Calculated properties

(100)-oriented K2PtH4 surface [I4/mmm], 14.2 Å slab; GGA-PBE; valence band maximum below the vacuum level: 4.69 eV
B2CSe [R3m], sheet, 1 layer; DFT-LDA (remark: doubtful); valence band maximum below the vacuum level: 4.57 eV
(11-20)-oriented wurtzite aluminum antimonide surface, 4.4 Å slab; PBE+D3(BJ); valence band maximum below the vacuum level: 5.30 eV [expt.: AlSb (phase not stated): ionisation energy 5.22 eV (photothreshold)]
In2TeSe [P3m1], sheet, 3 layers; r2SCAN+D3(BJ) (remark: doubtful); valence band maximum below the vacuum level: 5.55 eV
NbSeSBr2 [P-1], 2D form, 1 ML; HSE06@PBE; valence band maximum below the vacuum level: 5.56 eV
CdS [P63/mmc], (10-10) surface, 6.6 Å film; r²SCAN; valence band maximum below the vacuum level: 5.91 eV [expt.: CdS (phase not stated): ionisation energy 7.26 eV (photothreshold)]
(11-20)-oriented ZnSnCTe surface [R3m], 3.8 Å slab; DFT-LDA; valence band maximum below the vacuum level: 5.31 eV
β-Si3N4 [P63/m], (0001) surface, 5.8 Å film; GGA-PBEsol; valence band maximum below the vacuum level: 6.24 eV
(11-20)-oriented TiAlN2 surface [P3m1], 6.3 Å slab; DFT-LDA; valence band maximum below the vacuum level: 3.71 eV
(100)-oriented SrSnN2 surface [P4/nmm], 8.0 Å slab; HSE03; valence band maximum below the vacuum level: 4.21 eV
Hf2TiSnS8, sheet; HSEsol; valence band maximum below the vacuum level: 6.90 eV
(11-20)-oriented calcium cyanamide surface [R-3m], 3.7 Å slab; DFT-LDA; valence band maximum below the vacuum level: 5.54 eV